compound & symmetry & case & functional & remark & result \\
\hline
dissociation of SiCl$_{2}$I* into SiCl$_{2}$* and I* on the Si-terminated TiSi(210) surface (lattice parameters b < c < a) & - & - & rev-vdW-DF2 & not checked against measurements & reaction energy (each species adsorbed separately) -0.08 eV \\
zinc-blende GaAs & F-43m & Ge on As's site, in its lowest form at each charge & DD-r2SCAN & - & relaxation volume (charge -1, Fermi level at the valence band top) 1.5 Å³; relaxation volume (charge -1, Fermi level at the conduction band bottom) -16.8 Å³; slope of the formation energy with tensile biaxial strain in the (001) plane (charge -1, Fermi level at the valence band top) -8 meV/%; slope of the formation energy with tensile strain under uniaxial stress along [110] (charge -1, Fermi level at the valence band top) -4 meV/% \\
bare NiSi(010), in the setting Pnma, whose b is the shortest axis & - & C atom (bonded to H and 2 C, and to Si of the surface; one of 3 alike) of intact adsorbed aniline, coverage 0.89 per nm² & RPBE ΔSCF on r2SCAN+rVV10 geometries & its lab check passed, but had no case like this; the thin slab distorts; the surface is metastable, as it has a lower form & core-level C 1s binding energy (from the Fermi level, calibrated to one measured line) 284.78 eV \\
NiCl$_{2}$ (10$\bar{1}$4) & - & ligand transfer Cl* + HCOOH → HCOO* + HCl, which hands HCOO to a top Ni atom (originally bonded to 5 Cl), 1.44 nm² cell & RPBE//r2SCAN+rVV10 & r2SCAN+rVV10 missed its lab check on barriers; a lower path may exist & activation barrier (from the adsorbed state) 1.30 eV; transition-state energy (relative to the separated reactants) 1.01 eV; reverse barrier (from the adsorbed products) 0.07 eV; overall barrier (largest rise from any state to a later one, desorption included) 1.30 eV \\
N on O's site in amorphous InGaZnO4 (cooled at 270 K/ps) & - & at an O site originally bonded to Ga at 1.83 Å, Zn at 2.02 Å, In at 2.14 Å, In at 2.21 Å & DD-PBE0 & a learned potential made the glass; not checked against measurements, and a related check on crystals missed; a single hole may be bound too weakly; one site in one model & transition level below conduction band (+1/0) 1.65 eV; transition level below conduction band (0/-1) 1.67 eV; transition level above valence band (+1/0) 1.96 eV; transition level above valence band (0/-1) 1.94 eV \\
AlN, layered hexagonal, buckling suppressed by constraint, cation-site dopants Mg (16.7%) and Ta (8.33%) & - & stress-free, one quasi-random Al36Mg8Ta4N48 cell & r²SCAN & not checked against measurements & lattice constant a 3.373 Å; lattice constant c 4.191 Å \\
adlayer of CoCp on Co(0001) & - & 0.85 nm² cell & r2SCAN+rVV10//rev-vdW-DF2 & not checked against measurements; its magnetic state may differ from rev-vdW-DF2's & mean formation energy per adsorbate (3.5 per nm², against Co(s), CH4(g) and H2(g)) 5.80 eV; mean formation energy per adsorbate (4.7 per nm², against Co(s), CH4(g) and H2(g)) 6.16 eV \\
amorphous oxide with a metal composition of In:Ga:Zn = 4:1:1 & - & O atom (bonded to 3 In and 1 Zn; 3.20 Å from the defect) at interstitial H (charge -1; as a hydroxyl; nearest metals In at 2.4 Å, In at 2.4 Å, In at 2.5 Å, In at 2.9 Å and Ga at 3.0 Å) & HSE06 on r2SCAN geometries & such values missed their lab check; a learned potential made the glass; metals trap two of the electrons, and in HSE06 such forms are almost never as stable as charge +1; includes a lasting rearrangement of the glass & quadrupole coupling C_Q of ¹⁷O 2.26 MHz \\
bare Ru(0001) surface & - & ordered monolayer of the phosphonic acid C2H7O3P (R-PO(OH)2 → RPO3H* + ½ H2, R = ethyl), 4.54 molecules per nm², 2 per cell & r2SCAN+rVV10 on rev-vdW-DF2 geometries & this kind of calculation missed its lab check; such changes were mostly too negative & change in work function on coating -2.71 eV \\
amorphous In-Ga-Zn oxide (In:Ga:Zn = 3:1:2) & - & Zn atom (bonded to 4 O; 3.67 Å from the defect) at an O vacancy holding one H (charge +1; as H on metal; the missing O was bonded to 3 In; nearest metals In at 2.1 Å, In at 2.2 Å, In at 2.6 Å, Zn at 3.3 Å and Zn at 3.5 Å) & r²SCAN & not checked against measurements; a learned potential made the glass; without the cell's charged background, about 0.2 eV higher per unit of positive charge; with the core hole its sign may differ & initial-state Zn 1s binding-energy shift (relative to its element's mean in the defect-free film) -0.45 eV; initial-state Zn 1s binding-energy shift (relative to the same atom without the defect) -0.10 eV \\
gas-phase reaction Al(N(CH3)2)2Cl → AlH(N(CH3)2)Cl + CH3NCH2 & - & - & PBE0-D3(BJ) & not checked against measurements & reaction enthalpy at 298 K 174.7 kJ/mol; reaction entropy at 298 K and 1 bar 171 J/(mol K) \\
Al & No. 225 & substitutional selenium atom (Se$_{\mathrm{Al}}$) & RPBE + defect scattering theory & - & residual resistivity in the dilute limit 3.05 μΩ cm per at.% \\
alpha-quartz SiO$_{2}$ & No. 154 & tin–boron complex (Sn$_{\mathrm{Si}}$–B$_{\mathrm{Si}}$), charge 0, spin 1/2, about C1 symmetry, nucleus: B with 4 O at 1.40 to 1.50 Å, part of the defect, 1.5 Å from the atom with the most spin & HSE & in a test radical the isotropic part was over 25% off the all-electron value & isotropic ¹¹B hyperfine coupling a -19.2 MHz; axial ¹¹B hyperfine coupling b (A∥ = a + 2b) -2.58 MHz \\
amorphous oxide with a metal composition of In:Ga:Zn = 1:3:2 & - & 36 Ga atoms, defect-free, quenched sample 1 & r2SCAN with semicore states & such values missed their lab check; a learned potential made the glass & mean size of the quadrupole coupling C_Q of ⁷¹Ga (over all) 18.4 MHz; mean size of the quadrupole coupling C_Q of ⁷¹Ga (over the 28 bonded to 4 O) 18.8 MHz; mean size of the quadrupole coupling C_Q of ⁷¹Ga (over the 7 bonded to 5 O) 16.4 MHz \\
amorphous oxide with a metal composition of In:Ga:Zn = 2:2:1 & - & mean spectrum of 8 random O atoms, defect-free, quenched sample 4, 1 eV broadening, energy scale calibrated to ZnO's measured peak & r2SCAN with a full core hole & such values missed their lab check; a learned potential made the glass & onset of the O K-edge absorption (where the cross-section reaches 0.25 Mb) 531.75 eV; centroid of the O K-edge absorption (over 528 to 548 eV) 538.59 eV; peak energy of the O K-edge absorption (the only peak) 534.5 eV \\
amorphous Si$_{3}$N$_{4}$ surface with 4.3 NH$_{2}$ nm⁻² and 4.3 NH nm⁻² & - & reaction [CHO2]* + MoO2Cl2 → Cl* + [CHO2]MoO2Cl at a full inhibitor layer of HCOOH (bound by HCOOH + NH2* → CHO2* + NH3; 4.3 per nm²), less one molecule per cell,, 1.16 nm² cell, gas at 10 Pa & transition-state theory on optB88-vdW//r2SCAN+rVV10 & not checked against measurements; an unconfirmed saddle; its edge-sharing tetrahedra may be unusually reactive; one patch of a glass that a learned potential made; the separated products may be too high; the slab has a lower form; with estimated vibrations & log10 of the net rate per site in s⁻¹, ignoring competing reactions (250 °C) -5.3; log10 of the net rate per site in s⁻¹, ignoring competing reactions (400 °C) -4.1; log10 of the net rate per site in s⁻¹, ignoring competing reactions (550 °C) -3.2 \\